First-principles data

Within r2SCAN+SOC, a zinc substitutional on aluminum (9-fold site) in La3Cu2Al3 in P2_1/m (1/12 substitution) (remark: doubtful: it includes the strain energy of another functional's geometry) is found to have an energy of substitution of 0.21 eV.